compound & space group & case & method & remark & result \\
\hline
WSe2 (dopant: Nb, doping density: 10^20.3/cm³, growth: 950 °C at anion share 0.7) & - & - & VASP (PBEsol with hybrid band edges) & - & log10 of the holes per cm³ 20.30; acceptor level 0.139 eV; supersaturation -0.244 eV \\
ZrAsP & Pnma & (210) surface & learned potential, on a structure that it relaxed and DFT didn't & - & adsorption energy of H by a learned potential, which relaxed the structure -0.05 eV; adsorption energy of OH by a learned potential, which relaxed the structure -1.31 eV; adsorption energy of H less that of OH by a learned potential, which relaxed the structure 1.26 eV \\
HoRhSi3 & I4mm & interstitial H & DFT-r2SCAN & 4f moments left out & binding energy of one added H atom -0.71 eV; volume that one added H atom takes up 4.8 Å³; change of the cell's net moment with one H atom added 0.00 μB \\
ThAlCN & P63mc, #186 & - & r2SCAN+rVV10 & - & net moment 0.00 μB/atom \\
Zr2AlN MAX phase & - & (10-11) face & r2SCAN+rVV10 & - & surface energy 1.97 J/m2 \\
BaSrAuSn & F-43m, #216 & (3 3 1) face & DFT-r2SCAN & perhaps lowered by a distortion & surface energy 0.48 J/m2 \\
4-fold vacancy next to two Sn atoms in polar HfO2 (Δμ(O) = −3.9 eV) & - & - & VASP (PBEsol, Makov-Payne) & - & depth of the first electron 2.35 eV; optical depth of the first electron 3.54 eV; correlation energy U -0.368 eV \\
Ca2LaSbO6 & P21/c, #14 & - & PET-MAD corrected by r2SCAN, by classical dynamics & an upper limit & log10 of O's tracer diffusion coefficient (or its upper limit) at 1200 K with 2% of its sites empty, in dynamics under a potential corrected by DFT -6.15 cm²/s; log ionic conductivity of O (or its upper limit) at 1200 K with 2% of its sites empty -1.26 log₁₀ of S/cm \\